DFT results

1. Tl3BrCl2 (Immm): r²SCAN+rVV10 ΔEf -1.09 eV atom⁻¹